WC gives hexagonal Ni3Sn (remark: doubtful: it includes the strain energy of another functional's geometry) an energy of formation of -0.15 eV per atom. When it is measured, the formation enthalpy is -97.3 kJ/mol (298 K).
optPBE-vdW predicts that Zr6MnPb2 in P-62m has an energy of formation of -0.20 eV per atom.
DFT (r2SCAN) gives ZrTi2Ni4Ge4 in Imm2, orthorhombic an energy of formation of -0.65 eV per atom.
hybrid DFT (HSE06) gives Cs2MnI6 in Fm-3m, cubic (remark: doubtful: the cell isn't fully relaxed) an energy of formation of -1.06 eV per atom.
r²SCAN+D4 predicts that cadmium silicon phosphide (CdSiP2) in I-42d, tetragonal (remark: doubtful: it includes the strain energy of another functional's geometry) has an energy of formation of -0.28 eV per atom. When CdSiP2 (I-42d) is measured, the formation enthalpy is -108.8 kJ/mol.
DFT (r2SCAN) gives Cu5Zn2Al in I4/mmm, tetragonal an energy of formation of -0.15 eV per atom.
DFT-PBEsol gives Ba2La4As3N2 in I4/mmm, tetragonal an energy of formation of -1.27 eV per atom.
DFT-PBEsol gives ZnHfN2 in R-3m an energy of formation of -1.02 eV per atom.
rMS-RPBEl gives K3NbO2SeS in Cm, monoclinic an energy of formation of -1.71 eV per atom.
DFT (r2SCAN) gives Y2C3N6 in C2/m, monoclinic an energy of formation of -0.97 eV per atom.
DFT (r2SCAN) predicts that Sc2LiAlGa in Pmc21, orthorhombic has an energy of formation of -0.39 eV per atom.
DFT (LDA) gives In2Al3Ga3P6Sb2 in Cm, monoclinic (remark: doubtful: it includes the strain energy of another functional's geometry) an energy of formation of -0.27 eV per atom.